Within r2SCAN+U, Co1 Li1 Mn1 O4 [Imma] is found to have a largest spin magnetic moment in an atom-centered sphere of 2.66 μB and a ΔE (lowest non-altermagnetic order minus lowest altermagnetic order) of -12 meV per magnetic atom. Within r2SCAN+rVV10, Bi1 Br1 Mn1 Se2 [C2/m] is found to have a largest spin magnetic moment in an atom-centered sphere of 4.42 μB. Within DFT-r2SCAN, Ba6 O15 Rh5 [R32] is found to have a largest spin magnetic moment in an atom-centered sphere of 0.49 μB. Within DFT-r2SCAN, ZnCm₂(SO₄)₂(TeO₃)₂ [P1̄] is found to have a largest spin magnetic moment in an atom-centered sphere of 6.43 μB. Within r2SCAN+U+rVV10, Ag1 Cl5 Cu1 Tl2 [Cmc2₁] is found to have a largest spin magnetic moment in an atom-centered sphere of 0.29 μB, a mean spin-splitting energy over the uppermost 1 eV of the occupied bands of 0.006 eV, a mean spin-splitting energy over the first 1 eV of the unoccupied bands of 0.002 eV and a ΔE (lowest non-altermagnetic order minus lowest altermagnetic order) of 0.3 meV per magnetic atom. Bi5 Co2 Hf4 [P2/m] was studied in r2SCAN+rVV10, where its largest spin magnetic moment in an atom-centered sphere equals 0.64 μB. K2 Te4 Tl1 U1 [P2/m] was studied in r2SCAN+rVV10, where its largest spin magnetic moment in an atom-centered sphere equals 2.05 μB. Within r2SCAN+U+rVV10, Cl4 Cs1 Cu1 Tl1 [P2₁/m] is found to have a largest spin magnetic moment in an atom-centered sphere of 0.59 μB. Cl6 K2 Mg1 Mn1 [R3̄m] was studied in r2SCAN+U+rVV10, where its largest spin magnetic moment in an atom-centered sphere equals 4.46 μB. Ag1 Br8 Cs3 Mn2 [P3̄m1] was studied in r2SCAN+U+rVV10, where its largest spin magnetic moment in an atom-centered sphere equals 4.36 μB. Cr1 O1 Se1 [C2/m] was studied in DFT-r2SCAN, where its largest spin magnetic moment in an atom-centered sphere equals 2.46 μB. Within DFT-r2SCAN, Ni1 Pd4 Zn1 [P4/mmm] is found to have a largest spin magnetic moment in an atom-centered sphere of 1.12 μB. Within DFT-r2SCAN, Fe1 In5 Sc1 [P4/mmm] is found to have a largest spin magnetic moment in an atom-centered sphere of 2.54 μB. Co1 Mo1 Pt1 V1 [Pmmm] was studied in DFT-r2SCAN, where its largest spin magnetic moment in an atom-centered sphere equals 1.26 μB. Cr1 Mg2 Rh3 [Cmmm] was studied in DFT-r2SCAN, where its largest spin magnetic moment in an atom-centered sphere equals 2.57 μB. Within DFT-r2SCAN, Eu1 Nb2 O6 [Pnma] is found to have a largest spin magnetic moment in an atom-centered sphere of 6.53 μB and a ΔE (lowest non-altermagnetic order minus lowest altermagnetic order) of -6.0 meV per magnetic atom.